Computed values

Within LAK on r²SCAN geometries, an O atom (bonded to 2 In and 2 Ga; 3.58 Å from the defect) at an O vacancy (charge 0; the missing O was bonded to 3 In; nearest metals In at 1.9 Å, In at 2.1 Å, In at 2.4 Å, Ga at 3.3 Å and Ga at 3.6 Å) in a-InGaZnO4 (low density, 4.75 g/cc) (remark: such values missed their lab check; a learned potential made the glass) is found to have a ¹⁷O quadrupole coupling constant (C_Q) of 2.95 MHz.